AlZr2O5 (Cmcm, orthorhombic) / DFT-PBEsol / density of states within about 0.4 eV of the Fermi energy: 0.260 states/eV per atom